Calculated properties

crystal; case; method; remark; result
isolated slab with 6 metal-atom layers built from bulk P42/nmc Hf0.5Zr0.5O2 in the (112) orientation; Miller indices referred to a 3.6 × 3.6 × 5.2 Å cell, alternating Hf and Zr planes, clean surface; r2SCAN+rVV10; "not checked against measurements; the film left that phase as it relaxed, and what it became depends on the search"; "slab energy in excess of the bulk crystal divided by the total area of both surfaces 1.804 J m-2; energy difference E − Em (m: bulk monoclinic P21/c phase) 783.1 meV per cation; absolute vacuum-level difference between the two surfaces 0.00 eV"
free-standing (011) slab of polar orthorhombic (Pca21) ZrO2 with 8 cation layers; polar axis ∥ c, double-sided HF adsorption at 1 per 38 Å² per face; one-shot HSE06 on r2SCAN+rVV10 orbitals and geometries; "not checked against measurements; includes the effect of the field from its faces' net charge; it may have no barrier to the lower form; only metastable"; "surface excess energy per unit area relative to the parent crystal and gaseous HF at 0 K, averaged over both sides 0.566 J m-2; total energy referenced to the bulk monoclinic (P21/c) crystal and isolated HF molecules at T = 0 K 229.5 meV per cation"